First-principles data

According to DFT-HSE06, a Co interstitial (Co(i)) in h-BN (remark: a lower state may be missing; this method missed its lab check on levels) has a 0–0 transition energy for hole capture starting from charge state 0 of 4.31 eV, a Franck-Condon shift dFC for capture of a hole by a center of charge 0 of 0.96 eV, an average phonon energy ⟨ħω⟩ for hole trapping at a defect of charge 0 of 89 meV, a lower bound to the Huang-Rhys S factor for hole capture at a centre in charge state 0 of 10.9, a classical barrier ΔEb for non-radiative hole capture in the 0 charge state of 2.92 eV and a luminescence band maximum for radiative capture of a hole by the defect with charge 0 of 3.35 eV.